{"compound": "rhombohedral GaNiSn", "space_group": "R-3m", "method": "DFT (r2SCAN)", "density [g/cm³]": 7.92, "energy above competing phases [meV/atom]": 58, "cohesive energy [eV/atom]": 3.81, "states at Fermi level [per eV per atom]": 0.32}
{"compound": "triclinic O17V7Zn", "space_group": "P-1", "method": "DFT (r2SCAN)", "volume [Å³/atom]": 14.2}